Task: estimate the PBE0-D3(BJ)/SMD//B3LYP-D4 result for the aqueous cleavage of the Sn-N bond of Sn(OH)3-NHSn(OH)3 (a cluster model of the oxidised surface of a nitride of Sn) by acid hydrolysis with H3O⁺ (3 further explicit waters, etchant at 1 mol/L, hydrolysis) (remark: this method missed its lab check; the change with temperature is unreliable; rough, as its top isn't a saddle; the metal has fewer neighbors than in many solids, so may react far more easily than its film; the metal may hold too few waters; ωB97M-V's barriers on metals are below measured ones; forms with a further bridge, which can be much lower, were left out).
Answer: common logarithm of the transition-state theory (TST) rate per bond per second in 1 molar etchant at 80 °C 4.2 and common logarithm of the transition-state theory (TST) rate per bond per second in 1 molar etchant at 160 °C 5.6

Task: estimate the r2SCAN with a full core hole result for an O atom (neighbours Zn at 1.98 Å (which has 4 O), In at 2.06 Å (5 O), In at 2.10 Å (5 O); 2.53 Å from the defect) at an O vacancy (charge 0; the missing O was bonded to 2 In and 2 Zn; nearest metals In at 2.0 Å, Zn at 2.0 Å, Zn at 2.1 Å, In at 2.4 Å and Zn at 3.4 Å) in amorphous In-Zn oxide (In:Zn = 1:2) (1 eV broadening, energy scale calibrated to ZnO's measured peak) (remark: not checked against measurements; a learned potential made the glass; it may ionize in a larger cell).
Answer: oxygen K-edge photoabsorption cross section at peak 1 of 3 0.92 Mb, O K-edge XAS peak cross-section (peak 2 of 3) 0.69 Mb and peak absorption cross section σ_peak at the oxygen K edge (3rd peak out of 3) 0.53 Mb

Task: estimate the r2SCAN+rVV10 result for BaZrO3 (perovskite, 8 f.u. cell, 1 Sc in place of Zr, 1 F in place of O) (lowest in energy of the configurations tested, no applied stress, space group Pm, referred to pseudocubic axes a ≤ b ≤ c) (remark: not checked against measurements; its symmetry isn't settled; includes local shifts around the defects).
Answer: average polar shift of Zr in the a direction 0.000 Å, site-averaged Zr polar displacement δb 0.000 Å and c component of the average Zr polar displacement 0.025 Å

Task: estimate the PBEsol ΔSCF on HSE06 geometries result for an O atom (bonded to 3 Si at 1.76 to 1.79 Å; 2.4 Å from the defect's centre; 1.3 Å into the amorphous SiO2 from the interface at the N face (000-1) of GaN) at an O vacancy (charge +2; 2.7 Å into the amorphous SiO2 from the interface at the N face (000-1) of GaN) in a stack of GaN capped with SiO2 on its polar surfaces (remark: atoms' shifts narrowly missed their lab check; one small model of the interface).
Answer: O 1s binding energy shift relative to the average inside the defect-free amorphous SiO2 2.38 eV, initial-state O 1s CLS vs. the mean line of the defect-free a-SiO2 interior 3.28 eV and core-hole relaxation contribution to the O 1s chemical shift vs. the defect-free a-SiO2 interior average -0.90 eV

Task: estimate the LC-ωPBE-D3(BJ)/SMD//B3LYP-D4 result for the aqueous-phase oxidation of SiH2(GeH3)-GeH3 (a model cluster for SiGe) with H2O2 at the Si-Ge bond (4 additional explicit water molecules, 1 M etchant, single-step oxidation) (remark: this method missed its lab check; the change with temperature is unreliable; ωB97M-V's barriers for Ge and SiGe are far above those from measured etch rates).
Answer: common logarithm of the transition-state theory (TST) rate per bond per second in 1 molar etchant at 80 °C -10.4

Task: estimate the DD-PBE0 on HSE06 geometries result for W on Ga's site in wurtzite GaN (P63mc) (charge +1, spin 1, about C3v symmetry, nucleus: Ga with 4 N at 1.93 to 1.98 Å, 3.24 Å from the atom with the most spin, mean of 6 alike) (remark: the isotropic part lacks core polarization).
Answer: gallium-69 contact hyperfine constant 57.3 MHz and b(⁶⁹Ga) (axial hf term, A∥ = a + 2b) 2.70 MHz

Task: estimate the r2SCAN-D4//ωB97X-D3(BJ) result for the reactant complex of the gas-phase ligand exchange Pt(CH3)2(cod) + Al(N(CH3)2)3 → Pt(N(CH3)2)(CH3)(cod) + Al(N(CH3)2)2(CH3) (singlet; cod: 1,5-cyclooctadiene) (remark: not checked against measurements).
Answer: ΔH_298 with respect to the isolated reactants -30.3 kJ mol⁻¹

Q: What does r2SCAN with semicore states give for an O atom (bonded to 2 Ga and 1 Zn at 1.80 to 2.13 Å) in amorphous Ga-Zn oxide (Ga:Zn = 2:1) (defect-free, quenched sample 7) (remark: such values missed their lab check; a learned potential made the glass)?
A: The NQCC C_Q for ¹⁷O is 5.20 MHz.